DFT results

Ir(CH2CHCH)* → Ir* + CH2CHCH* on the Ir(100) surface by harmonic transition-state theory on RPBE//rev-vdW-DF2 → log10 of the forward rate constant in s⁻¹ (200 °C) 5.8, log10 of the forward rate constant in s⁻¹ (300 °C) 7.1, log10 of the forward rate constant in s⁻¹ (400 °C) 7.9, log10 of the backward rate constant in s⁻¹ (300 °C, per site at unit coverages) 7.4
elementary step CHCHCCHCH* + * → CHCHCCHC* + H* on Rh(100) by harmonic transition-state theory on RPBE//rev-vdW-DF2 → log10 of the forward rate constant in s⁻¹ (200 °C) 3.4, log10 of the forward rate constant in s⁻¹ (300 °C) 5.2, log10 of the forward rate constant in s⁻¹ (400 °C) 6.4, log10 of the backward rate constant in s⁻¹ (300 °C, per site at unit coverages) 7.5
Mo(CH2CHCH2)4* dissociation to Mo(CH2CHCH2)3(CH2CHCH)* + H* on CH2CHCH2/Mo(110) with 2.9 CH2CHCH2 species/nm², 1.75 nm² cell by harmonic transition-state theory on optB88-vdW//rev-vdW-DF2 (remark: the same calculation in rev-vdW-DF2 missed its lab check on clean surfaces' barriers; the layer rearranges into a higher form than its reference, and a lower one may exist; the search may have missed a lower arrangement of the layer; a lower path may have been missed; may be too fast, as any rise to the separated fragments isn't counted) → log10 of the forward rate constant in s⁻¹ (200 °C) 6.8, log10 of the forward rate constant in s⁻¹ (300 °C) 8.0, log10 of the forward rate constant in s⁻¹ (400 °C) 8.8